First-principles data

| Formula | Symmetry | Theory | Remark | V/N [Å^3/atom] |
|---|---|---|---|---|
| Co4Ge | C2/c | DFT-r2SCAN | doubtful | 11.4 |